First-principles data

YO(NO3) in Pcca was studied in r2SCAN+rVV10, where its Pugh ratio (K/G) equals 1.55, its compressional wave velocity equals 5.47 km/s, its speed of sound (transverse waves) equals 3.22 km/s, its mean sound velocity v_m equals 3.57 km/s, its characteristic Debye temperature Θ equals 473 K and its amorphous limit of the lattice thermal conductivity equals 1.3 W/(m·K).
ordered TiGe1.5Si0.5 in Pmma was studied in r2SCAN, where its free-carrier plasma energy without interband screening equals 2.97 eV, its minimum Drude plasma frequency over polarization directions equals 1.89 eV, its energy of the lowest plasmon mode equals 18.50 eV, its absorptance averaged over the solar spectrum in the opaque limit equals 46 %, its visible light transmittance of a 10 nm film equals 17 % and its spectral width of the indefinite-permittivity range equals 0.00 eV.
Within HSE06, C21H12ClN3O in P-1 is found to have a calculated bandgap of 3.06 eV.
Zr3NbCu2 in P4/mmm was studied in r2SCAN, where its slope of ln(magnetic moment) vs. ln(volume) equals 0.85 and its bulk modulus equals 120 GPa.